Crystal	Space group	Case	Theory	Calculated lowest direct bandgap [eV]
InTlK2Cl8	I-4	at 1 GPa	hybrid DFT (HSE06)	3.980